| compound | space group | method | remark | result |
|---|---|---|---|---|
| 4H polytype of SiC containing 10^19.55 Al dopant atoms/cm³ after growth at 1950 °C in a 10^−1 bar hydrogen ambient with anion share 1 | - | VASP (PBEsol with hybrid band edges) | hydrogen from H2 or its compound with the anion, whichever gives it the lower chemical potential | log₁₀ of the free-hole density nh in cm⁻³ 17.14; acceptor level above the valence band maximum 0.354 eV; base-10 logarithm of the compensating charge per cubic centimeter 16.51; supersaturation (μ − μ_sat) -0.360 eV |
| doped diamond (C) sample (dopant B, dopant density 10^20.27/cm³, growth temp. 1700 °C) | - | VASP (PBEsol) | - | log₁₀ of the free-hole density nh in cm⁻³ 20.27; log10 of the solubility limit in cm⁻³ 20.32; supersaturation (μ − μ_sat) -0.0439 eV |
| Heusler Ru₂TaGa | - | r2SCAN | - | ΔHf -0.7 eV/atom |
| In knocked out of GaAs at +2% strain | - | PBEsol Born-Oppenheimer dynamics | - | displacement energy Ed 8.02 eV |
| HfN/(AlN)_13/GaN stack with ε = +0% and In at channel plane 4 | - | Our DFT code (PBE) | planes in order from the GaN | areal carrier density 43.9 10¹²/cm²; mean height of the potential barrier 1.15 eV; lowest buckling distance among the nitride planes 0.57 Å; depth of the two-dimensional electron gas 7.59 Å; intersubband spacing 0.984 eV |
| Cd₄PtO₆ | C2/m | the learned potential PET-MAD, at its own relaxed structure and not DFT's | - | mean atomic volume of the MLFF-optimized structure 13.51 A^3/atom; E_f (MLIP energies, MLIP-relaxed geometries) -1.053 eV/atom; MLIP energy above competing phases (MLIP-relaxed structures) 85 meV per atom |
| Y3ScH | Pm-3m | r2SCAN+rVV10 | - | calculated density 4.32 g/cm^3; cohesive energy Ec 4.03 eV/atom; density of states at the Fermi energy 1.256 per eV per atom |
| CaYCuI₆ | P312 | r2SCAN+rVV10 | - | calculated band-gap energy 1.9 eV |